Crystal	System	Functional	Remark	Binding energy E_b of the aluminum 2p3/2 level with respect to the vacuum level of the surface without adsorbates (calibrated to one measured line) [eV]
clean α-Al2O3(0001) slab	surface Al atom (bonded to 3 O, and to F of the adsorbate; 0.5 Å above the adsorbate-free surface's top heavy atom) beside the adsorbed product of the step WF5* → WF4* + F* (earlier: WF6 dissociates at its bond to F), adsorbate coverage of 0.73 per nm²	r2SCAN ΔSCF on r2SCAN+rVV10 geometries	its lab check passed, but had no case like this; its calibration, in a metal, may not carry over; the product may have lower forms	77.64
clean AlN(10-10) surface	surface Al atom (bonded to 3 N, and to As of the adsorbate; 0.1 Å below the adsorbate-free surface's top heavy atom) beside intact adsorbed AsH3, adsorbate coverage of 1.08 per nm²	HSE06 ΔSCF on r2SCAN+rVV10 geometries	its lab check passed, but had no case like this; its calibration, in a metal, may not carry over; at best metastable, as a reacted form is lower	77.89